Task: estimate the r2SCAN result for TiSi3C4 in R3m, #160.
Answer: a 3.128 Å, unit-cell edge length c 31.18 Å, theoretical density 3.397 g/cm³, avg. NN distance rNN 1.904 Å, minimum distance from Ti to its nearest neighbors 1.982 Å and distance from Ti to its farthest first-shell neighbor 2.080 Å

Task: estimate the r2SCAN result for Ca6La3SrBa2 in I4mm, #107 (-1.5% biaxial strain in the (110) plane).
Answer: a 6.210 Å, unit-cell edge length c 28.28 Å, theoretical density 3.107 g/cm³, avg. NN distance rNN 3.826 Å, minimum distance from Ca to its nearest neighbors 3.715 Å and distance from Ca to its farthest first-shell neighbor 4.493 Å